Computed values

Within BEEF-vdW, intermetallic Ti$_{5}$Pd (No. 65) (under uniaxial strain of +1% in the [100] direction) is found to have an average volume per atom of 16.6 Å^3/atom.
Within vdW-DF-cx, ZnPSe (No. 31) is found to have an average volume per atom of 19.7 Å^3/atom.
Within rVV10, intermetallic Zr$_{2}$VZn (No. 123) is found to have an average volume per atom of 18.7 Å^3/atom.
ordered Mg$_{0.75}$Zn$_{0.25}$O (No. 12) was studied in r²SCAN, where its average volume per atom equals 9.4 Å^3/atom.
Within PET-MAD-S 1.6 (machine-learned potential), Cs$_{2}$PbCl$_{2}$At$_{2}$ (No. 139) is found to have an average volume per atom of 45.7 Å^3/atom.
Within LAK, B$_{2}$AsP (No. 115) is found to have an average volume per atom of 12.9 Å^3/atom.
Cs$_{2}$GeCl$_{5}$Br (No. 107) (under uniaxial strain of +1.6% in the [110] direction) was studied in PBEsol+D3, where its average volume per atom equals 28.4 Å^3/atom.
Within GGA-PBEsol, calcium gallium hydride (CaGaH$_{5}$) (No. 4) (+3% biaxial strain parallel to (001)) is found to have an average volume per atom of 10.5 Å^3/atom.